an O vacancy with added H and F near the interface of amorphous Al2O3 on amorphous InGaZnO4, 0.6 Å into the amorphous Al2O3 from interface 1 / DFT-HSE06 (remark: one site in one model; a lower structure may be missing; not checked against measurements) / binding energy (positive if bound) relative to a free H atom and a free F atom (charge +2 before and after): 7.84 eV / binding energy (positive if bound) relative to a free H atom and a free F atom (Fermi level at the VBM of amorphous InGaZnO4): 7.84 eV / binding energy (positive if bound) relative to a free H atom and a free F atom (Fermi level at mid-gap of amorphous InGaZnO4): 7.84 eV / binding energy (positive if bound) relative to a free H atom and a free F atom (Fermi level at the CBM of amorphous InGaZnO4): 7.84 eV
an O vacancy with added H and F near the interface of amorphous Al2O3 on amorphous InGaZn4O7, 0.1 Å into the amorphous Al2O3 from interface 1 / DFT-HSE06 (remark: one site in one model; a nearby site is lower; a lower state of another sort isn't counted; a lower structure may be missing; not checked against measurements) / binding energy (positive if bound) relative to a free H atom and a free F atom (charge +2 before and after): 8.46 eV / binding energy (positive if bound) relative to a free H atom and a free F atom (Fermi level at the VBM of amorphous InGaZn4O7): 8.46 eV / binding energy (positive if bound) relative to a free H atom and a free F atom (Fermi level at mid-gap of amorphous InGaZn4O7): 8.46 eV / binding energy (positive if bound) relative to a free H atom and a free F atom (Fermi level at the CBM of amorphous InGaZn4O7): 8.46 eV